DFT (r2SCAN) predicts that S dopant on the Si lattice site at the positive (interstitial) Frank partial in Si (space group Fd-3m) (Burgers vector 1/3⟨111⟩, line along ⟨110⟩, fault plane (111), core structure: 5/7 ring, with every atom fourfold, one defect per 15.4 Å of line) (remark: this method missed its lab check) has a binding energy to the dislocation (positive = attractive) at a Fermi level 0.16 eV above the VBM of 1.42 eV and a binding energy to the dislocation (positive = attractive) at a Fermi level 0.42 eV above the VBM of 1.55 eV.
HSE06 on r2SCAN geometries predicts that tantalum on the silicon sublattice at the C-core 90° Shockley partial dislocation in SiC (space group F-43m) (Burgers vector 1/6⟨112⟩, line along ⟨110⟩, glide plane (111), core structure: glide set, with the double-period reconstruction, one defect per 12.3 Å of line) (remark: the same calculation in r2SCAN missed its lab check in Si) has a binding energy to the dislocation (positive = attractive) at a Fermi level 0.55 eV above the VBM of 0.96 eV and a binding energy to the dislocation (positive = attractive) at a Fermi level 2.23 eV above the VBM of 2.28 eV.
DFT (r2SCAN) predicts that titanium on the gallium sublattice at the As-core 30° Shockley partial dislocation in GaAs (space group F-43m) (Burgers vector 1/6⟨112⟩, line along ⟨110⟩, glide plane (111), core structure: glide set, with its core atoms paired along the line, one defect per 16.0 Å of line) (remark: this method missed its lab check in Si; includes the potential of a charged line, which depends on the cell) has a dislocation binding energy with the Fermi level at the middle of the band gap, positive if attractive, defect charge 0 in the bulk and -2 at the dislocation core of 0.58 eV and an Eb to the dislocation (q = -1, Eb > 0 attractive) of 1.32 eV.